Calculated properties

| crystal | symmetry | functional | volume [Å³/atom] |
|---|---|---|---|
| AsSc3Se | P21/m, no. 11 | PET-MAD-S 1.6 (machine-learned potential) | 21.8 |